Simulation summary

interstitial H in amorphous In-Sn oxide (In:Sn = 5:1), 155-atom sample no. 1
functional: DD-PBE0 + transition-state theory with r²SCAN prefactors
remark: a learned potential made the glass; the activation energy is too high, to judge by measurements on In-Ga-Zn oxides
E$_{a}$ from an Arrhenius fit of the defect diffusivity over 100–400 °C, charge state +1: 1.27 eV
log10 of the diffusion pre-exponential factor D$_{0}$ in cm²/s, charge state +1, 100 to 400 °C: -2.2

oxygen vacancy (V_O) in amorphous indium gallium zinc oxide with In:Ga:Zn = 3:1:1, S7 (168-atom structural model)
functional: DD-PBE0 + transition-state theory with r²SCAN prefactors
remark: a learned potential made the glass; not checked against measurements; the highest saddle's energy is only estimated; corrected for the glass's own relaxation
E$_{a}$ from an Arrhenius fit of the defect diffusivity over 100–400 °C, charge state +2: 1.18 eV
log10 of the diffusion pre-exponential factor D$_{0}$ in cm²/s, charge state +2, 100 to 400 °C: -0.5

interstitial H in amorphous In2O3 (in cells of 150 atoms), S1 (150-atom structural model)
functional: HSE06 (relaxed in HSE06) + transition-state theory with r²SCAN prefactors
remark: a learned potential made the glass; the activation energy is too high, to judge by measurements on In-Ga-Zn oxides
E$_{a}$ from an Arrhenius fit of the defect diffusivity over 100–400 °C, charge state +1: 1.20 eV
log10 of the diffusion pre-exponential factor D$_{0}$ in cm²/s, charge state +1, 100 to 400 °C: -1.3

H_i in a-SnO$_{2}$, S1 (156-atom structural model)
functional: HISS + transition-state theory with r²SCAN prefactors
remark: a learned potential made the glass; the activation energy is too high, to judge by measurements on In-Ga-Zn oxides
E$_{a}$ from an Arrhenius fit of the defect diffusivity over 100–400 °C, charge state +1: 1.23 eV
log10 of the diffusion pre-exponential factor D$_{0}$ in cm²/s, charge state +1, 100 to 400 °C: -2.0

oxygen vacancy, low-density amorphous InGaZnO$_{4}$, 5.24 g/cc, S3 (168-atom structural model)
functional: HISS + transition-state theory with r²SCAN prefactors
remark: a learned potential made the glass; not checked against measurements; corrected for the glass's own relaxation
E$_{a}$ from an Arrhenius fit of the defect diffusivity over 100–400 °C, charge state +2: 1.77 eV
log10 of the diffusion pre-exponential factor D$_{0}$ in cm²/s, charge state +2, 100 to 400 °C: -0.1

interstitial H in amorphous In-Sn-Zn oxide (In:Sn:Zn = 1:1:1), 150-atom sample no. 4
functional: DD-PBE0 + transition-state theory with r²SCAN prefactors
remark: a learned potential made the glass; the activation energy is too high, to judge by measurements on In-Ga-Zn oxides
E$_{a}$ from an Arrhenius fit of the defect diffusivity over 100–400 °C, charge state +1: 1.32 eV
log10 of the diffusion pre-exponential factor D$_{0}$ in cm²/s, charge state +1, 100 to 400 °C: -1.1

H_i in a-In-W-O (In:W = 14:1), averaged over samples
functional: r²SCAN + transition-state theory
remark: a learned potential made the glass; the activation energy is too high, to judge by measurements on In-Ga-Zn oxides
E$_{a}$ from an Arrhenius fit of the defect diffusivity over 100–400 °C, charge state +1: 1.22 eV

interstitial H in amorphous In-Mg oxide (In:Mg = 5:1), 145-atom sample no. 6
functional: HSE06 (relaxed in HSE06) + transition-state theory with r²SCAN prefactors
remark: a learned potential made the glass; the activation energy is too high, to judge by measurements on In-Ga-Zn oxides
E$_{a}$ from an Arrhenius fit of the defect diffusivity over 100–400 °C, charge state +1: 1.54 eV
log10 of the diffusion pre-exponential factor D$_{0}$ in cm²/s, charge state +1, 100 to 400 °C: -1.2

interstitial H in amorphous In-Ga-Zn-O with an In:Ga:Zn atomic ratio of 3:2:1, S1 (174-atom structural model)
functional: HSE06 (relaxed in HSE06) + transition-state theory with r²SCAN prefactors
remark: a learned potential made the glass; the activation energy is too high, to judge by measurements
E$_{a}$ from an Arrhenius fit of the defect diffusivity over 100–400 °C, charge state +1: 1.11 eV
log10 of the diffusion pre-exponential factor D$_{0}$ in cm²/s, charge state +1, 100 to 400 °C: -1.6

interstitial H in amorphous In-Zn oxide (In:Zn = 2:1), 168-atom sample no. 6
functional: DD-PBE0 + transition-state theory with r²SCAN prefactors
remark: a learned potential made the glass; the activation energy is too high, to judge by measurements; corrected for the glass's own relaxation
E$_{a}$ from an Arrhenius fit of the defect diffusivity over 100–400 °C, charge state +1: 0.88 eV
log10 of the diffusion pre-exponential factor D$_{0}$ in cm²/s, charge state +1, 100 to 400 °C: -2.3

H_i in a-In-Si-O (In:Si = 5:1), S3 (155-atom structural model)
functional: HSE06 + transition-state theory with r²SCAN prefactors
remark: a learned potential made the glass; the activation energy is too high, to judge by measurements on In-Ga-Zn oxides
E$_{a}$ from an Arrhenius fit of the defect diffusivity over 100–400 °C, charge state +1: 1.46 eV
log10 of the diffusion pre-exponential factor D$_{0}$ in cm²/s, charge state +1, 100 to 400 °C: -1.1